Si$_{5}$C$_{3}$ [P-43m, No. 215] was studied in PET-OMat-S (machine-learned potential), where its ΔH$_{mix}$ from the Fd-3m end members C and Si equals 136.5 meV/atom.